First-principles data

Cd2OTe (space group I-42d) by r2SCAN with spin–orbit coupling (remark: The undoped crystal's own electrons and holes change the coefficient by 10 μV/K or more up to 10²⁰ per cm³ at 300 K, up to 10²⁰ at 600 K and up to 10²¹ at 900 K, and the second set's often at heavier doping and lower temperature too. Those values, of which some even have their sign reversed, hang on the gap, and on giving electrons and holes the same relaxation time. r2SCAN usually makes a gap too narrow. HSE06 gives these bands a gap of 0.41 eV) -> intrinsic carrier density at 300 K 1.8e+18 cm⁻³, intrinsic carrier density at 600 K 8.2e+18 cm⁻³, intrinsic carrier density at 900 K 1.9e+19 cm⁻³
Y3WO7 (space group C2221) by r2SCAN+U and HSE06 -> static dielectric constant κ 49.9
indium(I) iodide (InI) (space group Cmcm) by r2SCAN+rVV10 -> E_form -0.52 eV atom⁻¹; vs observed: formation enthalpy -116.3 kJ/mol (298 K)
dehydroxylated pyrophyllite (Al2Si4O11), hole transport by HSE06 with spin–orbit coupling (remark: The holes are so heavy that they may hop rather than move in bands, which the calculation assumes) -> S at carrier concentration 1e+18 cm⁻³ and T = 900 K 759 uV/K, S at carrier concentration 1e+19 cm⁻³ and T = 900 K 560 uV/K, S at carrier concentration 1e+20 cm⁻³ and T = 900 K 361 uV/K, S at carrier concentration 1e+21 cm⁻³ and T = 900 K 156 uV/K
In6MoO12 (space group R-3) by r²SCAN -> static dielectric constant κ 73.0
Rh2ZnIn (space group P4/mmm) by r²SCAN -> ħω_p,a 5.6 eV, plasma energy along the c axis 5.2 eV
aluminum tantalate (AlTaO4) (space group Pbcn) by r²SCAN -> dν/dP of the highest-wavenumber mode 4.2 cm-1/GPa, mode Grüneisen parameter of the highest-frequency phonon 1.28, minimum mode Grüneisen parameter for frequencies at or above 50 cm-1 -0.77, K 262 GPa
TlHoSe2 (space group R-3m), holes by HSE06 -> S at carrier concentration 1e+18 cm⁻³ and T = 300 K 331 uV/K, S at carrier concentration 1e+19 cm⁻³ and T = 300 K 150 uV/K, S at carrier concentration 1e+20 cm⁻³ and T = 300 K 43 uV/K